| Compound | Symmetry | Method | Remark | Result |
|---|---|---|---|---|
| Pd₈BrF₁₅ | R3 | r²SCAN0 | - | largest atomic moment 1.51 μB; magnetisation 0.00 T; lead of parallel spins over the best other order -35 meV per magnetic atom |
| AlTa₄S₈ | R3m | r²SCAN | the magnetic order is undecided | largest atomic moment 0.19 μB; magnetisation 0.05 T; lead of parallel spins over the best other order -1 meV per magnetic atom |
| NiMo₂O₇ | P1̄ | r²SCAN+U+rVV10 | - | largest atomic moment 1.67 μB; magnetisation 0.00 T; lead of parallel spins over the best other order -1.6 meV per magnetic atom |
| Mg₃₂CrV₇O₄₀ | P4/m | r²SCAN+U | the magnetic order is undecided | largest atomic moment 3.13 μB; magnetisation 0.02 T; lead of parallel spins over the best other order -39 meV per magnetic atom |
| SrCo₇Si₃ | P4/nmm | r²SCAN | the magnetic order is undecided | largest atomic moment 1.91 μB; magnetisation 0.00 T; size of the spin polarisation at Fermi level 0.00 %; lead of parallel spins over the best other order -2 meV per magnetic atom |
| Pb₂ZrTcO₆ | P2₁/c | r²SCAN | - | largest atomic moment 1.66 μB; magnetisation 0.00 T; lead of parallel spins over the best other order -50 meV per magnetic atom |
| RbSr₃Ge₂Ta₂O₁₂ | Pn3̄m | r²SCAN | - | largest atomic moment 0.20 μB; magnetisation 0.05 T; size of the spin polarisation at Fermi level 93 %; lead of parallel spins over the best other order 4.3 meV per magnetic atom |
| Y₃NpGe₃ | R3c | r²SCAN | the magnetic order is undecided | largest atomic moment 3.68 μB; magnetisation 0.27 T; size of the spin polarisation at Fermi level 67 %; lead of parallel spins over the best other order 3.7 meV per magnetic atom |
| Hf₃TiGe₇TcF₃₂ | P1 | r²SCAN+rVV10 | the magnetic order is undecided | largest atomic moment 2.28 μB; magnetisation 0.09 T; lead of parallel spins over the best other order 0.0 meV per magnetic atom |
| Mn₃Sc₂O₆ | C2/m | HSE | - | largest atomic moment 4.25 μB; magnetisation 0.45 T; lead of parallel spins over the best other order -55.7 meV per magnetic atom |
| Ni₇Pt₄Te | I4/mmm | r²SCAN | the magnetic order is undecided | largest atomic moment 0.99 μB; magnetisation 0.45 T; size of the spin polarisation at Fermi level 61 %; lead of parallel spins over the best other order 0.0 meV per magnetic atom |
| Cs₈Fe₈SnSi₁₅O₄₈ | P1 | r²SCAN+U | - | largest atomic moment 3.83 μB; lead of parallel spins over the best other order -5 meV per magnetic atom |